DFT results

- Th2Se5 [Pbcn]: r2SCAN+rVV10 total magnetic moment per atom 0.00 Bohr magnetons per atom
- hexagonal ScMnGe [P-62m]: r2SCAN+rVV10 total magnetic moment per atom 0.00 Bohr magnetons per atom
- orthorhombic BaCaZr2O6 [Imm2]: r2SCAN+rVV10 total magnetic moment per atom 0.00 Bohr magnetons per atom
- monoclinic Mg2NiTa2O8 [C2/c]: r2SCAN+U (remark: the magnetic order is undecided) total magnetic moment per atom 0.15 Bohr magnetons per atom
- Ga2Te3 [Cc]: vdW-DF-cx total magnetic moment per atom 0.00 Bohr magnetons per atom
- monoclinic Tm5Pt2 [C2/c]: r2SCAN+rVV10 (remark: 4f moments left out) total magnetic moment per atom 0.00 Bohr magnetons per atom
- rhombohedral Ca2CuSi [R3m]: DFT-r2SCAN (remark: the magnetic order is undecided) total magnetic moment per atom 0.06 Bohr magnetons per atom
- rhombohedral Y2Zn17 [R-3m]: DFT-PBEsol total magnetic moment per atom 0.00 Bohr magnetons per atom
- tetragonal PrNdTe [I4/mmm]: r2SCAN+rVV10 (remark: 4f moments left out) total magnetic moment per atom 0.00 Bohr magnetons per atom
- monoclinic K2TlGdI6 [P21/c]: r2SCAN+rVV10 (remark: the magnetic order is undecided) total magnetic moment per atom 0.70 Bohr magnetons per atom
- tetragonal LaNi4In6 [I-42m]: DFT-r2SCAN total magnetic moment per atom 0.00 Bohr magnetons per atom
- monoclinic PrNdSb4 [C2/m]: DFT (LDA) (remark: 4f moments left out) total magnetic moment per atom 0.00 Bohr magnetons per atom
- tetragonal S4N2 [P42nm]: r2SCAN+rVV10 total magnetic moment per atom 0.00 Bohr magnetons per atom
- tetragonal SrAg2SiS4 [I-42m]: DFT-r2SCAN total magnetic moment per atom 0.00 Bohr magnetons per atom
- Nb5Al2C3 [R-3m]: DFT-PBEsol total magnetic moment per atom 0.00 Bohr magnetons per atom
- monoclinic Rb2Te5 [C2/m]: HSEsol total magnetic moment per atom 0.00 Bohr magnetons per atom
- rhombohedral FeTi2(PO4)3 [R-3c]: r2SCAN+U (remark: the magnetic order is undecided) total magnetic moment per atom 0.28 Bohr magnetons per atom
- hexagonal Sc3Zr2Sb3 [P63/mcm]: r2SCAN+rVV10 total magnetic moment per atom 0.00 Bohr magnetons per atom
- tetragonal Ga4GeSb2Te [I-42m]: DFT-r2SCAN total magnetic moment per atom 0.00 Bohr magnetons per atom
- trigonal Au2Ga3 [P-3m1]: r2SCAN+rVV10 total magnetic moment per atom 0.00 Bohr magnetons per atom
- hexagonal Zr5AgSb3 [P63/mcm]: DFT-r2SCAN total magnetic moment per atom 0.00 Bohr magnetons per atom
- rhombohedral Fe3Al13 [R3c]: DFT-r2SCAN total magnetic moment per atom 0.00 Bohr magnetons per atom
- tetragonal ordered Ba0.5Ca0.5Te2 [P4/nbm]: DFT-r2SCAN total magnetic moment per atom 0.00 Bohr magnetons per atom
- ZnSc2O2 [I4/mmm]: DFT-r2SCAN total magnetic moment per atom 0.00 Bohr magnetons per atom
- orthorhombic NdNiO3 [Pnma]: DFT-r2SCAN (remark: 4f moments left out) total magnetic moment per atom 0.20 Bohr magnetons per atom
- Ge7Si9 [P1]: DFT-HSE06 total magnetic moment per atom 0.00 Bohr magnetons per atom
- Ba2MgTeO6 [Fm-3m]: DFT-HSE06 total magnetic moment per atom 0.00 Bohr magnetons per atom
- orthorhombic (NH4)2HgCl4 [Cmce]: HSE06+D3 total magnetic moment per atom 0.00 Bohr magnetons per atom
- monoclinic Pd5P2 [C2/c]: DFT-r2SCAN total magnetic moment per atom 0.00 Bohr magnetons per atom
- baddeleyite-type NbON [P21/c]: r2SCAN+rVV10 total magnetic moment per atom 0.00 Bohr magnetons per atom
- WRh2Zn [P4/mmm]: DFT-r2SCAN total magnetic moment per atom 0.00 Bohr magnetons per atom
- monoclinic K2AsS3 [C2/m]: r2SCAN+rVV10 total magnetic moment per atom 0.00 Bohr magnetons per atom